DFT results

* InGaZnO4 (amorphous, low density, 4.75 g/cm³), O atom (bonded to 3 In and 1 Zn; 3.98 Å from the defect) at an O vacancy holding two H (charge 0; as two H on metals; the missing O was bonded to 2 In and 1 Ga; nearest metals Ga at 1.7 Å, In at 2.0 Å, In at 2.4 Å, Ga at 3.3 Å and Zn at 3.8 Å): r2SCAN (remark: not checked against measurements; a learned potential made the glass; with the core hole its sign may differ) initial-state O 1s binding-energy shift (relative to its element's mean in the defect-free film) 0.03 eV, initial-state O 1s binding-energy shift (relative to the same atom without the defect) 0.04 eV